Relaxed structures from a DFT study of atomic I adsorbed on Ir(111) precovered with 2.9 CH2CHCH2 per nm²

They can include metastable forms and reference structures, such as a clean host or a free molecule. Learned potentials proposed many of the starting structures, and made any amorphous part.

A slab (C9H15IIr96), relaxed in rev-vdW-DF2 with the first 64 atoms held:
121
Lattice="10.9144 0 0 -5.4572 9.4522 0 0 0 27.5" pbc="T T F"
Ir 1.364 0.788 6
Ir 4.093 0.788 6
Ir 6.822 0.788 6
Ir 9.55 0.788 6
Ir 0 3.151 6
Ir 2.729 3.151 6
Ir 5.457 3.151 6
Ir 8.186 3.151 6
Ir -1.364 5.514 6
Ir 1.364 5.514 6
Ir 4.093 5.514 6
Ir 6.822 5.514 6
Ir -2.729 7.877 6
Ir 0 7.877 6
Ir 2.729 7.877 6
Ir 5.457 7.877 6
Ir 0 0 8.228
Ir 2.729 0 8.228
Ir 5.457 0 8.228
Ir 8.186 0 8.228
Ir -1.364 2.363 8.228
Ir 1.364 2.363 8.228
Ir 4.093 2.363 8.228
Ir 6.822 2.363 8.228
Ir -2.729 4.726 8.228
Ir 0 4.726 8.228
Ir 2.729 4.726 8.228
Ir 5.457 4.726 8.228
Ir -4.093 7.089 8.228
Ir -1.364 7.089 8.228
Ir 1.364 7.089 8.228
Ir 4.093 7.089 8.228
Ir 0 1.575 10.456
Ir 2.729 1.575 10.456
Ir 5.457 1.575 10.456
Ir 8.186 1.575 10.456
Ir -1.364 3.938 10.456
Ir 1.364 3.938 10.456
Ir 4.093 3.938 10.456
Ir 6.822 3.938 10.456
Ir -2.729 6.301 10.456
Ir 0 6.301 10.456
Ir 2.729 6.301 10.456
Ir 5.457 6.301 10.456
Ir -4.093 8.665 10.456
Ir -1.364 8.665 10.456
Ir 1.364 8.665 10.456
Ir 4.093 8.665 10.456
Ir 1.364 0.788 12.684
Ir 4.093 0.788 12.684
Ir 6.822 0.788 12.684
Ir 9.55 0.788 12.684
Ir 0 3.151 12.684
Ir 2.729 3.151 12.684
Ir 5.457 3.151 12.684
Ir 8.186 3.151 12.684
Ir -1.364 5.514 12.684
Ir 1.364 5.514 12.684
Ir 4.093 5.514 12.684
Ir 6.822 5.514 12.684
Ir -2.729 7.877 12.684
Ir 0 7.877 12.684
Ir 2.729 7.877 12.684
Ir 5.457 7.877 12.684
Ir 5.458 0.002 14.919
Ir -1.353 2.362 14.887
Ir 1.393 2.358 14.894
Ir 4.107 2.361 14.917
Ir 6.814 2.357 14.907
Ir -2.725 4.726 14.893
Ir 0.015 4.715 14.912
Ir 2.74 4.715 14.919
Ir 5.446 4.71 14.943
Ir -4.08 7.09 14.903
Ir -1.364 7.095 14.907
Ir 1.365 7.099 14.876
Ir 4.102 7.086 14.883
Ir -5.446 9.438 14.923
Ir -2.728 9.442 14.944
Ir 2.741 9.434 14.922
Ir 0.019 1.598 17.049
Ir 8.233 1.579 17.032
Ir 0.042 6.293 17.03
Ir 2.723 6.333 17.044
Ir 5.445 6.29 17.042
Ir 2.754 1.555 17.051
Ir 5.512 1.578 17.143
Ir -1.324 3.911 17.102
Ir 6.833 3.926 17.087
Ir -2.707 6.306 17.082
Ir 1.369 3.946 17.163
Ir -1.342 8.628 17.154
Ir -4.065 8.684 17.192
Ir 1.363 8.651 17.183
Ir 4.077 8.677 17.185
Ir 4.107 3.951 17.293
C 5.987 1.151 19.181
C -0.749 8.492 19.197
C 0.608 9.112 19.171
C 3.06 3.391 19.286
C 1.683 3.898 19.266
C 5.47 8.036 19.28
C -4.172 8.7 19.334
C 4.184 8.675 19.329
H 3.178 2.308 19.448
C 4.221 4.207 19.427
I -2.691 4.746 19.377
H 5.489 6.936 19.367
H 6.928 1.636 19.487
H -0.75 7.446 19.541
H 1.27 0.277 19.713
H 9.629 0.251 19.71
H 0.952 3.21 19.712
H 1.579 4.916 19.668
H 4.06 5.247 19.726
H -3.351 8.095 19.727
H 3.368 8.053 19.712
H 5.155 1.54 19.795
H 5.136 3.759 19.82
H 1.361 8.657 19.838
H -1.483 9.081 19.772

A slab (C9H15IIr96), relaxed in rev-vdW-DF2 with the first 64 atoms held:
121
Lattice="10.9144 0 0 -5.4572 9.4522 0 0 0 27.5" pbc="T T F"
Ir 1.364 0.788 6
Ir 4.093 0.788 6
Ir 6.822 0.788 6
Ir 9.55 0.788 6
Ir 0 3.151 6
Ir 2.729 3.151 6
Ir 5.457 3.151 6
Ir 8.186 3.151 6
Ir -1.364 5.514 6
Ir 1.364 5.514 6
Ir 4.093 5.514 6
Ir 6.822 5.514 6
Ir -2.729 7.877 6
Ir 0 7.877 6
Ir 2.729 7.877 6
Ir 5.457 7.877 6
Ir 0 0 8.228
Ir 2.729 0 8.228
Ir 5.457 0 8.228
Ir 8.186 0 8.228
Ir -1.364 2.363 8.228
Ir 1.364 2.363 8.228
Ir 4.093 2.363 8.228
Ir 6.822 2.363 8.228
Ir -2.729 4.726 8.228
Ir 0 4.726 8.228
Ir 2.729 4.726 8.228
Ir 5.457 4.726 8.228
Ir -4.093 7.089 8.228
Ir -1.364 7.089 8.228
Ir 1.364 7.089 8.228
Ir 4.093 7.089 8.228
Ir 0 1.575 10.456
Ir 2.729 1.575 10.456
Ir 5.457 1.575 10.456
Ir 8.186 1.575 10.456
Ir -1.364 3.938 10.456
Ir 1.364 3.938 10.456
Ir 4.093 3.938 10.456
Ir 6.822 3.938 10.456
Ir -2.729 6.301 10.456
Ir 0 6.301 10.456
Ir 2.729 6.301 10.456
Ir 5.457 6.301 10.456
Ir -4.093 8.665 10.456
Ir -1.364 8.665 10.456
Ir 1.364 8.665 10.456
Ir 4.093 8.665 10.456
Ir 1.364 0.788 12.684
Ir 4.093 0.788 12.684
Ir 6.822 0.788 12.684
Ir 9.55 0.788 12.684
Ir 0 3.151 12.684
Ir 2.729 3.151 12.684
Ir 5.457 3.151 12.684
Ir 8.186 3.151 12.684
Ir -1.364 5.514 12.684
Ir 1.364 5.514 12.684
Ir 4.093 5.514 12.684
Ir 6.822 5.514 12.684
Ir -2.729 7.877 12.684
Ir 0 7.877 12.684
Ir 2.729 7.877 12.684
Ir 5.457 7.877 12.684
Ir -0.001 0.003 14.929
Ir 2.735 0.002 14.888
Ir -1.345 2.348 14.889
Ir 1.365 2.356 14.943
Ir 4.098 2.363 14.908
Ir 6.827 2.356 14.928
Ir -2.72 4.715 14.903
Ir 0.025 4.719 14.885
Ir 2.737 4.723 14.925
Ir 5.447 4.716 14.909
Ir -1.361 7.089 14.917
Ir 1.379 7.098 14.9
Ir 6.816 7.075 14.887
Ir 0.008 9.448 14.915
Ir 2.732 9.436 14.901
Ir 4.098 7.086 14.954
Ir 2.765 1.517 17.045
Ir 8.216 1.586 17.032
Ir 0.008 6.267 17.028
Ir -4.048 8.645 17.047
Ir -1.308 3.92 17.059
Ir 4.097 3.885 17.137
Ir 6.85 3.892 17.086
Ir -2.681 6.296 17.081
Ir 5.444 6.295 17.081
Ir 5.49 1.575 17.155
Ir 1.381 3.962 17.189
Ir 2.702 6.323 17.15
Ir -1.369 8.628 17.165
Ir 4.116 8.646 17.159
Ir 1.348 8.67 17.169
Ir 0.043 1.572 17.267
C 5.914 1.139 19.195
C 3.481 3.676 19.171
C 2.197 4.428 19.174
C 2.398 5.904 19.209
C -0.756 8.435 19.194
C 0.581 9.102 19.169
C 9.928 0.856 19.305
I 6.905 5.511 19.341
C 4.292 8.861 19.27
C 0.267 1.521 19.413
H 9.028 1.463 19.466
H 6.82 1.66 19.538
H 3.356 2.619 19.453
H -0.722 7.38 19.504
H 1.532 6.453 19.601
H 5.162 8.297 19.633
H 1.136 0.923 19.706
H 3.318 6.21 19.733
H 3.361 8.517 19.734
H 5.047 1.502 19.771
H 0.253 2.536 19.812
H 1.402 4.047 19.837
H 4.283 4.13 19.782
H 1.349 8.664 19.832
H -1.517 8.972 19.788

A slab (C9H15IIr96), relaxed in rev-vdW-DF2 with the first 64 atoms held:
121
Lattice="10.9144 0 0 -5.4572 9.4522 0 0 0 27.5" pbc="T T F"
Ir 1.364 0.788 6
Ir 4.093 0.788 6
Ir 6.822 0.788 6
Ir 9.55 0.788 6
Ir 0 3.151 6
Ir 2.729 3.151 6
Ir 5.457 3.151 6
Ir 8.186 3.151 6
Ir -1.364 5.514 6
Ir 1.364 5.514 6
Ir 4.093 5.514 6
Ir 6.822 5.514 6
Ir -2.729 7.877 6
Ir 0 7.877 6
Ir 2.729 7.877 6
Ir 5.457 7.877 6
Ir 0 0 8.228
Ir 2.729 0 8.228
Ir 5.457 0 8.228
Ir 8.186 0 8.228
Ir -1.364 2.363 8.228
Ir 1.364 2.363 8.228
Ir 4.093 2.363 8.228
Ir 6.822 2.363 8.228
Ir -2.729 4.726 8.228
Ir 0 4.726 8.228
Ir 2.729 4.726 8.228
Ir 5.457 4.726 8.228
Ir -4.093 7.089 8.228
Ir -1.364 7.089 8.228
Ir 1.364 7.089 8.228
Ir 4.093 7.089 8.228
Ir 0 1.575 10.456
Ir 2.729 1.575 10.456
Ir 5.457 1.575 10.456
Ir 8.186 1.575 10.456
Ir -1.364 3.938 10.456
Ir 1.364 3.938 10.456
Ir 4.093 3.938 10.456
Ir 6.822 3.938 10.456
Ir -2.729 6.301 10.456
Ir 0 6.301 10.456
Ir 2.729 6.301 10.456
Ir 5.457 6.301 10.456
Ir -4.093 8.665 10.456
Ir -1.364 8.665 10.456
Ir 1.364 8.665 10.456
Ir 4.093 8.665 10.456
Ir 1.364 0.788 12.684
Ir 4.093 0.788 12.684
Ir 6.822 0.788 12.684
Ir 9.55 0.788 12.684
Ir 0 3.151 12.684
Ir 2.729 3.151 12.684
Ir 5.457 3.151 12.684
Ir 8.186 3.151 12.684
Ir -1.364 5.514 12.684
Ir 1.364 5.514 12.684
Ir 4.093 5.514 12.684
Ir 6.822 5.514 12.684
Ir -2.729 7.877 12.684
Ir 0 7.877 12.684
Ir 2.729 7.877 12.684
Ir 5.457 7.877 12.684
Ir 0.009 0.004 14.912
Ir 5.453 0.015 14.905
Ir -1.348 2.354 14.912
Ir 1.359 2.355 14.897
Ir 4.096 2.363 14.906
Ir 6.808 2.368 14.932
Ir -2.727 4.724 14.893
Ir 0.014 4.738 14.906
Ir 2.733 4.725 14.916
Ir 5.452 4.709 14.911
Ir -4.09 7.094 14.924
Ir -1.346 7.07 14.934
Ir 1.369 7.073 14.906
Ir 4.107 7.063 14.923
Ir -2.735 9.44 14.884
Ir 2.729 9.443 14.874
Ir 2.723 1.556 17.012
Ir -1.341 3.926 17.047
Ir 1.358 3.916 17.042
Ir -1.368 8.666 17.048
Ir 1.379 8.682 17.035
Ir 4.062 8.654 17.045
Ir 8.197 1.547 17.054
Ir 6.845 3.905 17.073
Ir -2.684 6.324 17.085
Ir 5.427 6.311 17.085
Ir 4.076 3.902 17.172
Ir 2.744 6.291 17.167
Ir -4.101 8.676 17.171
Ir 5.471 1.536 17.322
Ir -0.012 1.578 17.322
Ir 0.004 6.306 17.313
C 4.08 3.385 19.247
C 0.821 1.054 19.317
C 4.573 1.987 19.299
I 6.969 5.51 19.344
C 2.381 6.379 19.263
C 0.978 6.824 19.295
C -4.294 9.067 19.262
C -0.508 1.56 19.427
C 5.943 1.61 19.43
C -0.142 5.958 19.441
H 3.833 1.215 19.542
H 0.81 7.891 19.487
H 1.634 1.744 19.569
H 3.052 3.46 19.626
H 9.594 0.862 19.65
H 6.69 2.374 19.66
H 0.041 4.911 19.704
H 2.526 5.384 19.7
H 3.077 7.106 19.703
H 5.82 8.425 19.658
H -3.333 8.834 19.743
H 6.172 0.622 19.838
H -0.66 2.569 19.819
H 4.723 4.098 19.781
H -1.072 6.369 19.839

A slab (C9H15IIr96), relaxed in rev-vdW-DF2 with the first 64 atoms held:
121
Lattice="10.9144 0 0 -5.4572 9.4522 0 0 0 27.5" pbc="T T F"
Ir 1.364 0.788 6
Ir 4.093 0.788 6
Ir 6.822 0.788 6
Ir 9.55 0.788 6
Ir 0 3.151 6
Ir 2.729 3.151 6
Ir 5.457 3.151 6
Ir 8.186 3.151 6
Ir -1.364 5.514 6
Ir 1.364 5.514 6
Ir 4.093 5.514 6
Ir 6.822 5.514 6
Ir -2.729 7.877 6
Ir 0 7.877 6
Ir 2.729 7.877 6
Ir 5.457 7.877 6
Ir 0 0 8.228
Ir 2.729 0 8.228
Ir 5.457 0 8.228
Ir 8.186 0 8.228
Ir -1.364 2.363 8.228
Ir 1.364 2.363 8.228
Ir 4.093 2.363 8.228
Ir 6.822 2.363 8.228
Ir -2.729 4.726 8.228
Ir 0 4.726 8.228
Ir 2.729 4.726 8.228
Ir 5.457 4.726 8.228
Ir -4.093 7.089 8.228
Ir -1.364 7.089 8.228
Ir 1.364 7.089 8.228
Ir 4.093 7.089 8.228
Ir 0 1.575 10.456
Ir 2.729 1.575 10.456
Ir 5.457 1.575 10.456
Ir 8.186 1.575 10.456
Ir -1.364 3.938 10.456
Ir 1.364 3.938 10.456
Ir 4.093 3.938 10.456
Ir 6.822 3.938 10.456
Ir -2.729 6.301 10.456
Ir 0 6.301 10.456
Ir 2.729 6.301 10.456
Ir 5.457 6.301 10.456
Ir -4.093 8.665 10.456
Ir -1.364 8.665 10.456
Ir 1.364 8.665 10.456
Ir 4.093 8.665 10.456
Ir 1.364 0.788 12.684
Ir 4.093 0.788 12.684
Ir 6.822 0.788 12.684
Ir 9.55 0.788 12.684
Ir 0 3.151 12.684
Ir 2.729 3.151 12.684
Ir 5.457 3.151 12.684
Ir 8.186 3.151 12.684
Ir -1.364 5.514 12.684
Ir 1.364 5.514 12.684
Ir 4.093 5.514 12.684
Ir 6.822 5.514 12.684
Ir -2.729 7.877 12.684
Ir 0 7.877 12.684
Ir 2.729 7.877 12.684
Ir 5.457 7.877 12.684
Ir 0.014 -0.001 14.938
Ir 2.74 0.019 14.918
Ir -1.353 2.366 14.914
Ir 1.367 2.364 14.905
Ir 4.09 2.359 14.921
Ir 6.821 2.358 14.878
Ir -2.706 4.724 14.93
Ir 0 4.72 14.9
Ir 2.738 4.732 14.939
Ir 5.449 4.713 14.886
Ir -4.088 7.089 14.903
Ir -1.357 7.097 14.891
Ir 1.38 7.088 14.926
Ir 4.089 7.075 14.887
Ir 0.007 9.444 14.949
Ir 2.73 9.442 14.881
Ir 8.169 1.565 17.03
Ir 6.829 3.94 17.035
Ir 1.352 3.962 17.035
Ir 4.114 8.655 17.042
Ir 2.699 1.613 17.145
Ir 5.513 1.586 17.143
Ir -2.727 6.27 17.08
Ir -0.011 6.285 17.053
Ir 5.451 6.272 17.055
Ir -4.125 8.674 17.093
Ir -1.339 8.681 17.084
Ir -0.029 1.556 17.174
Ir 4.139 3.911 17.189
Ir 2.749 6.268 17.241
Ir 1.361 8.662 17.167
Ir -1.37 3.936 17.32
C 5.363 2.075 19.202
C 2.903 2.22 19.183
C 4.181 2.982 19.174
C -0.365 1.817 19.261
C -0.549 3.279 19.319
C 2.705 7.636 19.279
C 1.532 8.491 19.286
C -1.806 3.937 19.435
C 2.686 6.213 19.392
I -2.752 7.848 19.352
H 3.685 8.131 19.387
H 2.058 2.834 19.515
H 9.647 1.268 19.57
H 6.278 2.556 19.574
H 0.342 3.875 19.551
H 7.167 0.039 19.699
H 5.18 1.133 19.744
H 8.227 3.337 19.676
H 1.753 5.763 19.748
H 0.628 8.022 19.695
H 2.941 1.288 19.776
H 0.514 1.449 19.802
H 4.238 3.862 19.837
H -1.831 4.954 19.832
H 3.593 5.74 19.774

A slab (C9H15Ir96), relaxed in rev-vdW-DF2 with the first 64 atoms held:
120
Lattice="10.9144 0 0 -5.4572 9.4522 0 0 0 27.5" pbc="T T F"
Ir 1.364 0.788 6
Ir 4.093 0.788 6
Ir 6.822 0.788 6
Ir 9.55 0.788 6
Ir 0 3.151 6
Ir 2.729 3.151 6
Ir 5.457 3.151 6
Ir 8.186 3.151 6
Ir -1.364 5.514 6
Ir 1.364 5.514 6
Ir 4.093 5.514 6
Ir 6.822 5.514 6
Ir -2.729 7.877 6
Ir 0 7.877 6
Ir 2.729 7.877 6
Ir 5.457 7.877 6
Ir 0 0 8.228
Ir 2.729 0 8.228
Ir 5.457 0 8.228
Ir 8.186 0 8.228
Ir -1.364 2.363 8.228
Ir 1.364 2.363 8.228
Ir 4.093 2.363 8.228
Ir 6.822 2.363 8.228
Ir -2.729 4.726 8.228
Ir 0 4.726 8.228
Ir 2.729 4.726 8.228
Ir 5.457 4.726 8.228
Ir -4.093 7.089 8.228
Ir -1.364 7.089 8.228
Ir 1.364 7.089 8.228
Ir 4.093 7.089 8.228
Ir 0 1.575 10.456
Ir 2.729 1.575 10.456
Ir 5.457 1.575 10.456
Ir 8.186 1.575 10.456
Ir -1.364 3.938 10.456
Ir 1.364 3.938 10.456
Ir 4.093 3.938 10.456
Ir 6.822 3.938 10.456
Ir -2.729 6.301 10.456
Ir 0 6.301 10.456
Ir 2.729 6.301 10.456
Ir 5.457 6.301 10.456
Ir -4.093 8.665 10.456
Ir -1.364 8.665 10.456
Ir 1.364 8.665 10.456
Ir 4.093 8.665 10.456
Ir 1.364 0.788 12.684
Ir 4.093 0.788 12.684
Ir 6.822 0.788 12.684
Ir 9.55 0.788 12.684
Ir 0 3.151 12.684
Ir 2.729 3.151 12.684
Ir 5.457 3.151 12.684
Ir 8.186 3.151 12.684
Ir -1.364 5.514 12.684
Ir 1.364 5.514 12.684
Ir 4.093 5.514 12.684
Ir 6.822 5.514 12.684
Ir -2.729 7.877 12.684
Ir 0 7.877 12.684
Ir 2.729 7.877 12.684
Ir 5.457 7.877 12.684
Ir 5.458 0.002 14.924
Ir -1.353 2.35 14.88
Ir 6.814 2.347 14.896
Ir 1.393 2.359 14.898
Ir 4.108 2.36 14.919
Ir -2.722 4.726 14.895
Ir 0.025 4.723 14.9
Ir 2.741 4.715 14.925
Ir 5.442 4.716 14.933
Ir -4.086 7.093 14.894
Ir -1.354 7.101 14.895
Ir 1.369 7.1 14.884
Ir 4.102 7.087 14.892
Ir -5.445 9.437 14.93
Ir -2.729 9.441 14.948
Ir 2.739 9.434 14.93
Ir 8.234 1.61 17.046
Ir 0.017 6.276 17.042
Ir 0.011 1.61 17.054
Ir 2.752 1.555 17.053
Ir 5.52 1.589 17.145
Ir -1.35 3.93 17.068
Ir 6.868 3.943 17.063
Ir -2.704 6.27 17.059
Ir 2.722 6.332 17.05
Ir 5.478 6.276 17.051
Ir 1.358 3.945 17.174
Ir -1.345 8.615 17.158
Ir -4.058 8.67 17.197
Ir 1.363 8.651 17.179
Ir 4.078 8.679 17.182
Ir 4.115 3.953 17.283
C 6.002 1.151 19.182
C -0.738 8.493 19.201
C 0.62 9.111 19.169
C 3.103 3.398 19.282
C 1.721 3.901 19.27
C 5.503 8.018 19.274
C -4.144 8.685 19.341
C 4.212 8.653 19.321
C 4.258 4.223 19.418
H 5.529 6.919 19.36
H 6.941 1.636 19.49
H 3.226 2.318 19.452
H -0.745 7.45 19.551
H 9.657 0.226 19.71
H 1.296 0.262 19.721
H 0.998 3.214 19.73
H 1.618 4.919 19.67
H 4.089 5.263 19.714
H 3.402 8.027 19.709
H -3.321 8.079 19.728
H 5.169 1.539 19.794
H 5.183 3.787 19.801
H 1.376 8.654 19.83
H -1.468 9.092 19.772
